First-principles data

Formula  Space group  System  measured  Method  Result
wurtzite MgTe  P63mc  (11-20) surface, 11.4 Å film  bulk MgTe (β, wurtzite, P63mc): band gap 3.49 eV (direct)  HSE06  calculated band gap 3.46 eV
CsBr  I4/mmm, No. 139  neutral Br self-interstitial (Br_i), (001)-oriented, in-plane biaxial strain of -1.5%, supercell size 32 atoms  undoped CsBr (CsCl type, Pm-3m): band gap 7.3 eV (mostly low-temperature values)  PBE  calculated widest band gap in the vicinity of the Fermi level 3.748 eV; calculated energy of the lowest unoccupied state relative to the highest occupied state 0.080 eV
ordered Ge0.25Si0.75(010) surface  Pmc2_1, No. 26  13.4 Å film with H-terminated surfaces  -  r2SCAN  VBM depth below vacuum 4.53 eV
cubic spinel SiGe2N4  -  -  -  MACE-MPA-0 (machine-learned potential)  formation energy -0.26 eV/atom